DFT results

Formula; Functional; Length of the newly formed Y–Cl bond in the first product [Å]; MBO of the newly formed Y–Cl bond in product 1; Hirshfeld charge of Y in the first product [e]; d(Al–C) of the new bond in the second product [Å]; Mayer bond order of the second product's new aluminum–carbon bond; Hirshfeld charge of the aluminum atom in the second product [e]
gas-phase ligand exchange YCp3 + AlCl3 → YCp2Cl + AlCpCl2; ωB97X-D3(BJ); 2.50; 0.95; 0.59; 2.19; 2.18; 0.46